DFT results

compound  symmetry  theory  result
Zr-Ni-In compound ZrNiIn  Pmma  r2SCAN  interband ε2 (0.5 eV) 31; interband ε2 (0.75 eV) 36; interband ε2 (1 eV) 28; interband ε2 (1.25 eV) 29; interband ε2 (1.5 eV) 29; interband ε2 (2 eV) 24
Y-Mg-Al compound YMgAl  P-62m  r2SCAN  interband ε2 (3 eV) 11; interband ε2 (5 eV) 6.0
CaSc3Al8  P3m1  r2SCAN  interband ε2 (0.5 eV) 89; interband ε2 (0.75 eV) 46; interband ε2 (1 eV) 32; interband ε2 (1.25 eV) 22; interband ε2 (1.5 eV) 23; interband ε2 (2 eV) 24
TiVCAs  P6<sub>3</sub>mc  r2SCAN  interband ε2 (3 eV) 12; interband ε2 (5 eV) 13
Nb-Ru-Pd compound NbRuPd  C2/m  r2SCAN  interband ε2 (0.5 eV) 65; interband ε2 (0.75 eV) 46; interband ε2 (1 eV) 49; interband ε2 (1.25 eV) 42; interband ε2 (1.5 eV) 36; interband ε2 (2 eV) 36
NiIrTe<sub>4</sub> (nickel iridium telluride)  P2/m  r²SCAN+rVV10  interband ε2 (3 eV) 11; interband ε2 (5 eV) 7.3
CuPSe  Pnma  r2SCAN  interband ε2 (3 eV) 9.9; interband ε2 (5 eV) 6.7
Y3PtAu2  P4/mmm  r2SCAN  interband ε2 (3 eV) 6.2; interband ε2 (5 eV) 9.3
SrPd<sub>4</sub>Si<sub>4</sub> (strontium palladium silicide)  I4/m  r2SCAN  interband ε2 (0.5 eV) 11; interband ε2 (0.75 eV) 9.2; interband ε2 (1 eV) 8.5; interband ε2 (1.25 eV) 9.2; interband ε2 (1.5 eV) 11; interband ε2 (2 eV) 16
BaIrAl2  Cmcm  r2SCAN  interband ε2 (3 eV) 7.2; interband ε2 (5 eV) 4.9
Y2PtAgAl4  Amm2  r2SCAN  interband ε2 (3 eV) 13; interband ε2 (5 eV) 8.5
La-Ni-Pd-Al compound LaNiPdAl  R3m  r2SCAN  interband ε2 (3 eV) 9.1; interband ε2 (5 eV) 5.8
Ta2WGa2  P4/mbm  r2SCAN  interband ε2 (0.5 eV) 87; interband ε2 (0.75 eV) 59; interband ε2 (1 eV) 39; interband ε2 (1.25 eV) 33; interband ε2 (1.5 eV) 26; interband ε2 (2 eV) 19
La<sub>8</sub>AsTe<sub>4</sub>S<sub>3</sub>  R-3m  r²SCAN+rVV10  interband ε2 (0.5 eV) 87; interband ε2 (0.75 eV) 27; interband ε2 (1 eV) 27; interband ε2 (1.25 eV) 11; interband ε2 (1.5 eV) 5.2; interband ε2 (2 eV) 2.4
Sr-Ir-Cu-In compound Sr<sub>2</sub>IrCuIn<sub>4</sub>  Amm2  r2SCAN  interband ε2 (3 eV) 12; interband ε2 (5 eV) 4.5
Ti-Nb-Ir compound Ti<sub>4</sub>Nb<sub>4</sub>Ir  I4/mmm  r2SCAN  interband ε2 (3 eV) 19; interband ε2 (5 eV) 11